First-principles data

1. gaseous IrCp(C2H4)(CO), name: carbonyl(cyclopentadienyl)(ethylene)iridium: ωB97M-V//ωB97X-D3(BJ) (remark: not checked against measurements) vertical ionization energy 7.59 eV, adiabatic ionization energy 7.16 eV
2. gaseous NiHI, name: hydridoiodonickel: B2GP-PLYP-D3(BJ)//ωB97X-D3(BJ) (remark: not checked against measurements) vertical ionization energy 9.45 eV, adiabatic ionization energy (the cation is rearranged) 7.54 eV, adiabatic electron affinity 3.19 eV
3. gaseous CH2=C=CH2, name: allene: PBE0-D3(BJ)//ωB97X-D3(BJ) vertical ionization energy 10.04 eV, adiabatic ionization energy 9.40 eV
4. gaseous RuHCl, name: chlorohydridoruthenium: CCSD(T)//ωB97X-D3(BJ) (remark: not checked against measurements; a ground state's spin is unsure) vertical ionization energy 9.74 eV, adiabatic ionization energy 8.50 eV, vertical electron affinity 2.17 eV, adiabatic electron affinity 2.27 eV
5. gaseous ZnBrI, name: bromoiodozinc: B2GP-PLYP-D3(BJ)//ωB97X-D3(BJ) vertical ionization energy 9.95 eV
6. gaseous V(NH2)2, name: diamidovanadium: ωB97M-V//ωB97X-D3(BJ) (remark: not checked against measurements) vertical ionization energy 7.23 eV, adiabatic ionization energy 6.96 eV
7. gaseous Pt(MeCp)Me3, name: trimethyl(methylcyclopentadienyl)platinum: r²SCAN-D4//ωB97X-D3(BJ) (remark: not checked against measurements) vertical ionization energy 7.60 eV, adiabatic ionization energy 7.25 eV, adiabatic electron affinity (the anion is rearranged) 0.35 eV, anion vertical detachment energy (the anion is rearranged) 2.54 eV
8. gaseous Zr(MeCp)Me(OMe), name: methoxo(methyl)(methylcyclopentadienyl)zirconium: B2GP-PLYP-D3(BJ)//ωB97X-D3(BJ) (remark: not checked against measurements) vertical ionization energy 5.85 eV, adiabatic ionization energy 5.70 eV, vertical electron affinity 0.18 eV, adiabatic electron affinity 0.25 eV, anion vertical detachment energy 0.30 eV
9. gaseous CF3OO, name: trifluoromethylperoxyl radical: PBE0-D3(BJ)//ωB97X-D3(BJ) (remark: not checked against measurements) vertical ionization energy 12.03 eV, adiabatic ionization energy (the cation is in loosely held pieces) 10.37 eV, vertical electron affinity 1.45 eV, anion vertical detachment energy 2.95 eV
10. gaseous Ta(SiH3)F4, name: tetrafluoro(silyl)tantalum: r²SCAN-D4//ωB97X-D3(BJ) (remark: not checked against measurements) vertical ionization energy 10.37 eV, adiabatic ionization energy (the cation is rearranged) 8.52 eV, adiabatic electron affinity 1.35 eV, anion vertical detachment energy 2.01 eV
11. gaseous WCl5(OEt), name: pentachloro(ethoxo)tungsten: ωB97M-V//ωB97X-D3(BJ) (remark: not checked against measurements) vertical ionization energy 10.71 eV
12. gaseous HfCpMe2, name: (cyclopentadienyl)dimethylhafnium: CCSD(T)//ωB97X-D3(BJ) (remark: not checked against measurements) vertical ionization energy 6.22 eV, adiabatic ionization energy 6.00 eV, vertical electron affinity 0.39 eV, adiabatic electron affinity 0.48 eV, anion vertical detachment energy 0.50 eV
13. gaseous MoEt, name: ethylmolybdenum: B2GP-PLYP-D3(BJ)//ωB97X-D3(BJ) (remark: not checked against measurements) vertical ionization energy 7.08 eV, adiabatic ionization energy (the cation is rearranged) 6.59 eV
14. gaseous SeBr, name: selenium monobromide: ωB97M-V//ωB97X-D3(BJ) (remark: not checked against measurements) vertical ionization energy 9.21 eV, adiabatic ionization energy 9.13 eV, vertical electron affinity 2.29 eV, adiabatic electron affinity 2.41 eV, anion vertical detachment energy 2.49 eV
15. gaseous Te(OMe), name: methoxotellurium: PBE0-D3(BJ)//ωB97X-D3(BJ) (remark: not checked against measurements) vertical ionization energy 8.39 eV, adiabatic ionization energy 8.29 eV, vertical electron affinity 1.66 eV, adiabatic electron affinity 1.83 eV, anion vertical detachment energy 1.88 eV
16. gaseous Ti(OH), name: hydroxotitanium: CCSD(T)//ωB97X-D3(BJ) (remark: not checked against measurements; a ground state's spin is unsure) vertical ionization energy 6.55 eV, adiabatic ionization energy 6.48 eV, vertical electron affinity 0.86 eV, adiabatic electron affinity 0.92 eV
17. gaseous Rh(hfac)(CO)2, name: dicarbonyl(hexafluoroacetylacetonato)rhodium: PBE0-D3(BJ)//ωB97X-D3(BJ) (remark: not checked against measurements) vertical ionization energy 9.01 eV, adiabatic ionization energy 8.80 eV, vertical electron affinity 1.45 eV, adiabatic electron affinity 1.88 eV, anion vertical detachment energy 2.22 eV
18. gaseous AsCl, name: arsenic monochloride: CCSD(T)//ωB97X-D3(BJ) (remark: not checked against measurements) vertical ionization energy 9.04 eV, adiabatic ionization energy 8.95 eV, vertical electron affinity 1.14 eV, adiabatic electron affinity 1.29 eV, anion vertical detachment energy 1.38 eV
19. gaseous SnMe(CF3), name: methyl(trifluoromethyl)tin: ωB97M-V//ωB97X-D3(BJ) (remark: not checked against measurements) vertical ionization energy 8.97 eV, adiabatic ionization energy 8.56 eV, vertical electron affinity 1.33 eV, adiabatic electron affinity 1.47 eV, anion vertical detachment energy 1.53 eV
20. gaseous ZrCp2, name: bis(cyclopentadienyl)zirconium: r²SCAN-D4//ωB97X-D3(BJ) (remark: not checked against measurements) vertical ionization energy 5.42 eV, adiabatic ionization energy 5.32 eV, vertical electron affinity 0.43 eV, adiabatic electron affinity 0.52 eV, anion vertical detachment energy 0.46 eV
21. gaseous CoBr, name: cobalt monobromide: B2GP-PLYP-D3(BJ)//ωB97X-D3(BJ) (remark: not checked against measurements; spin-contaminated; an electronic state is unsure; not a one-electron transition, so may not be a spectrum's first strong band) vertical ionization energy 8.11 eV
22. gaseous GaHEt, name: ethylhydridogallium: PBE0-D3(BJ)//ωB97X-D3(BJ) (remark: not checked against measurements) vertical ionization energy 7.30 eV, adiabatic ionization energy 6.33 eV, vertical electron affinity 0.57 eV, adiabatic electron affinity 0.99 eV, anion vertical detachment energy 1.28 eV
23. gaseous ZnCl2(CO), name: carbonyldichlorozinc: B2GP-PLYP-D3(BJ)//ωB97X-D3(BJ) (remark: not checked against measurements) vertical ionization energy 11.16 eV, adiabatic ionization energy 10.58 eV, vertical electron affinity 0.03 eV, adiabatic electron affinity 1.34 eV, anion vertical detachment energy 2.24 eV
24. gaseous HfF4(NMe3), name: tetrafluoro(trimethylamine)hafnium: ωB97M-V//ωB97X-D3(BJ) (remark: not checked against measurements) vertical ionization energy 10.83 eV, adiabatic ionization energy (the cation is in loosely held pieces) 8.76 eV
25. gaseous HfCl3(NSi2H6), name: trichloro(disilylamido)hafnium: B2GP-PLYP-D3(BJ)//ωB97X-D3(BJ) (remark: not checked against measurements) vertical ionization energy 10.32 eV, adiabatic ionization energy 9.58 eV, vertical electron affinity 0.09 eV, adiabatic electron affinity 0.87 eV, anion vertical detachment energy 2.17 eV
26. gaseous SnMe3(CH2tBu), name: trimethyl(neopentyl)tin: PBE0-D3(BJ)//ωB97X-D3(BJ) (remark: not checked against measurements) vertical ionization energy 8.79 eV, adiabatic ionization energy 7.93 eV
27. gaseous Ge(OMe)2, name: dimethoxogermanium: PBE0-D3(BJ)//ωB97X-D3(BJ) (remark: not checked against measurements) vertical ionization energy 9.53 eV, adiabatic ionization energy (the cation is rearranged) 8.80 eV, adiabatic electron affinity 0.31 eV, anion vertical detachment energy 0.83 eV
28. gaseous SeEtF, name: ethylfluoroselenium: PBE0-D3(BJ)//ωB97X-D3(BJ) (remark: not checked against measurements) vertical ionization energy 8.84 eV, adiabatic ionization energy 8.72 eV, adiabatic electron affinity 0.90 eV, anion vertical detachment energy 2.45 eV
29. gaseous OsI4, name: osmium tetraiodide: ωB97M-V//ωB97X-D3(BJ) (remark: not checked against measurements) vertical ionization energy 8.24 eV, adiabatic electron affinity 3.58 eV
30. gaseous ZrFCl2, name: dichlorofluorozirconium: B2GP-PLYP-D3(BJ)//ωB97X-D3(BJ) vertical ionization energy 8.10 eV
31. gaseous TiF3(NMe2), name: (dimethylamido)trifluorotitanium: ωB97M-V//ωB97X-D3(BJ) (remark: not checked against measurements) vertical ionization energy 9.44 eV, adiabatic ionization energy 8.79 eV, vertical electron affinity 0.36 eV, adiabatic electron affinity 1.24 eV, anion vertical detachment energy 1.94 eV
32. gaseous SeOCl2, name: dichlorooxoselenium: B2GP-PLYP-D3(BJ)//ωB97X-D3(BJ) (remark: not checked against measurements) vertical ionization energy 11.26 eV, adiabatic ionization energy 10.97 eV, vertical electron affinity 0.87 eV, anion vertical detachment energy 4.23 eV